Computed values

Q: What does PBEsol, with HSE06's band energies give for ordered Sr0.25Ca0.75O (Cmmm) (carriers: electrons)?
A: The μ_e (best axis, full e–ph matrix elements) is 63 cm²/(V s), the μ(m*_DOS/m_0)^(3/2) for electrons is 37 cm²/(V s), the electron transport relaxation time τ_e is 20 fs, the magnitude of the thermoelectric power α for electron doping of 10¹⁸ cm⁻³ within that model is 440 μV K⁻¹, the percentage of n-type resistivity due to acoustic-phonon scattering, rounded to the nearest 5% is 0.00 % and the electron density-of-states effective mass (HSE06) is 0.75 m0.

Q: What does PBEsol, with HSE06's band energies give for AgCd2AlTe4 (I-4) (carriers: electrons)?
A: The μ_e (best axis, full e–ph matrix elements) is 1300 cm²/(V s), the in-plane (basal) mobility of electrons in a uniaxial crystal is 1300 cm²/(V s), the mobility of electrons parallel to the crystallographic c axis is 1200 cm²/(V s), the μ(m*_DOS/m_0)^(3/2) for electrons is 50 cm²/(V s), the electron transport relaxation time τ_e is 89 fs and the magnitude of the thermoelectric power α for electron doping of 10¹⁸ cm⁻³ within that model is 210 μV K⁻¹.

Q: What does PBEsol, with HSE06's band energies give for CuCdAlS3 (C2221) (carriers: electrons)?
A: The μ_e (best axis, full e–ph matrix elements) is 430 cm²/(V s), the μ(m*_DOS/m_0)^(3/2) for electrons is 40 cm²/(V s), the electron transport relaxation time τ_e is 51 fs, the magnitude of the thermoelectric power α for electron doping of 10¹⁸ cm⁻³ within that model is 260 μV K⁻¹, the percentage of n-type resistivity due to acoustic-phonon scattering, rounded to the nearest 5% is 5 % and the electron density-of-states effective mass (HSE06) is 0.22 m0.

Task: estimate the PBEsol, with HSE06's band energies result for ZnBeTe2 (I-42d) (carriers: electrons).
Answer: μ_e (best axis, full e–ph matrix elements) 250 cm²/(V s), in-plane (basal) mobility of electrons in a uniaxial crystal 250 cm²/(V s), c-axis electron mobility (tetragonal, trigonal or hexagonal) 69 cm²/(V s), μ(m*_DOS/m_0)^(3/2) for electrons 110 cm²/(V s), electron transport relaxation time τ_e 42 fs and magnitude of the thermoelectric power α for electron doping of 10¹⁸ cm⁻³ within that model 400 μV K⁻¹

Q: What does PBEsol, with HSE06's band energies give for ordered Mg0.5Zn0.5S (Pna21) (carriers: electrons)?
A: The μ_e (best axis, full e–ph matrix elements) is 280 cm²/(V s), the μ(m*_DOS/m_0)^(3/2) for electrons is 32 cm²/(V s), the electron transport relaxation time τ_e is 39 fs, the magnitude of the thermoelectric power α for electron doping of 10¹⁸ cm⁻³ within that model is 260 μV K⁻¹, the percentage of n-type resistivity due to acoustic-phonon scattering, rounded to the nearest 5% is 5 % and the electron density-of-states effective mass (HSE06) is 0.24 m0.

Q: What does PBEsol, with HSE06's band energies give for LiScO2 (R-3m) (carriers: electrons)?
A: The μ_e (best axis, full e–ph matrix elements) is 51 cm²/(V s), the in-plane (basal) mobility of electrons in a uniaxial crystal is 51 cm²/(V s), the c-axis electron mobility (tetragonal, trigonal or hexagonal) is 36 cm²/(V s), the μ(m*_DOS/m_0)^(3/2) for electrons is 150 cm²/(V s), the electron transport relaxation time τ_e is 26 fs and the magnitude of the thermoelectric power α for electron doping of 10¹⁸ cm⁻³ within that model is 550 μV K⁻¹.

Q: What does PBEsol, with HSE06's band energies give for Cd4TeSe3 (P-43m) (carriers: electrons)?
A: The μ_e (best axis, full e–ph matrix elements) is 1100 cm²/(V s), the μ(m*_DOS/m_0)^(3/2) for electrons is 40 cm²/(V s), the electron transport relaxation time τ_e is 74 fs, the magnitude of the thermoelectric power α for electron doping of 10¹⁸ cm⁻³ within that model is 200 μV K⁻¹, the percentage of n-type resistivity due to acoustic-phonon scattering, rounded to the nearest 5% is 0.00 % and the electron density-of-states effective mass (HSE06) is 0.11 m0.

Q: What does PBEsol, with HSE06's band energies give for MgCdZn2Te4 (I-42m) (carriers: electrons)?
A: The μ_e (best axis, full e–ph matrix elements) is 890 cm²/(V s), the in-plane (basal) mobility of electrons in a uniaxial crystal is 890 cm²/(V s), the c-axis electron mobility (tetragonal, trigonal or hexagonal) is 830 cm²/(V s), the μ(m*_DOS/m_0)^(3/2) for electrons is 43 cm²/(V s), the electron transport relaxation time τ_e is 71 fs and the magnitude of the thermoelectric power α for electron doping of 10¹⁸ cm⁻³ within that model is 220 μV K⁻¹.

Q: What does PBEsol, with HSE06's band energies give for sphalerite ZnTe (carriers: both)?
A: The μ_e (best axis, full e–ph matrix elements) is 1200 cm²/(V s), the μ(m*_DOS/m_0)^(3/2) for electrons is 48 cm²/(V s), the electron transport relaxation time τ_e is 86 fs, the magnitude of the thermoelectric power α for electron doping of 10¹⁸ cm⁻³ within that model is 200 μV K⁻¹, the percentage of n-type resistivity due to acoustic-phonon scattering, rounded to the nearest 5% is 5 % and the electron density-of-states effective mass (HSE06) is 0.11 m0.

Task: estimate the PBEsol, with HSE06's band energies result for MgS (F-43m) (carriers: both).
Answer: μ_e (best axis, full e–ph matrix elements) 230 cm²/(V s), μ(m*_DOS/m_0)^(3/2) for electrons 31 cm²/(V s), electron transport relaxation time τ_e 36 fs, magnitude of the thermoelectric power α for electron doping of 10¹⁸ cm⁻³ within that model 280 μV K⁻¹, percentage of n-type resistivity due to acoustic-phonon scattering, rounded to the nearest 5% 15 % and electron density-of-states effective mass (HSE06) 0.27 m0